Sn3PbS4 [Pm-3m] | DFT-r2SCAN | incompressibility: 59 GPa
SnO2 (stannic oxide) [P3_221], (0001) surface plane, 10.4 Å thick film | r2SCAN+rVV10 | E_vac − E_CBM: 5.3 eV [lab value: SnO2 (rutile, P42/mnm): electron affinity 4.5 eV (approximate, from conduction band minimum versus vacuum)]
1T-PtSe2 [P-3m1], Sn substituting for Pt, under +2.4% of biaxial strain in the (0001) plane, 1 in 9 | PBE+D3(BJ) | N(E) within ~0.4 eV of E_F: 0.290 states/eV per atom
Ga5AlAs6 [P3m1], neutral arsenic-site vacancy (site 2 of 6), 36-atom cell, chemical potentials of the pure elements | MACE-MPA-0 (machine-learned potential) | energy of formation: 2.9 eV
Ge3Si3N8 [P-6], Al substituting for Si, 1 in 6 | DFT-PBEsol (remark: doubtful: the moment doesn't fit the electron count, so bands are partly filled on this k-mesh) | net magnetic moment of the simulation cell (spin only): 0.852 μ_B | highest spin moment of any atom: 0.132 μ_B
InGa3Se2S2 [P3m1], iodine on the sulfur site (next to 3 In), site fraction 1/8 | PBE+D3(BJ) (remark: doubtful: the moment doesn't fit the electron count, so bands are partly filled on this k-mesh) | net magnetic moment of the simulation cell (spin only): 0.766 μ_B | highest spin moment of any atom: 0.055 μ_B
HfZr2Ti2N5 [C2/m] | MACE-MPA-0 (machine-learned potential) | incompressibility: 257 GPa
LaRhSi3 [I4mm], (100) surface, 6.4 Å film | DFT-PBEsol | N(E) within ~0.2 eV of E_F: 0.419 states/eV per atom
Hf4PtS8Se2 [Cm] | PET-MAD-S 1.6+D3(BJ) (machine-learned potential) (remark: without LO-TO splitting) | ω_max(Γ): 330 cm⁻¹
lithium niobate-type zinc metagermanate | WC | formation energy: -1.6 eV/atom
WSeS (tungsten sulfide selenide) [P-3m1], neutral sulfur-site vacancy (site 2 of 2), 36 atoms per supercell | r2SCAN+D3(BJ) | mean outward relaxation of the nearest neighbours around the defect: -0.026 Å | maximum atomic displacement in the host lattice: 0.049 Å
GeSi4C [P3m1], (11-20) surface, 7.2 Å film | DFT-PBE (remark: doubtful: it includes the strain energy of another functional's geometry) | surface formation energy: 0.8 J/m^2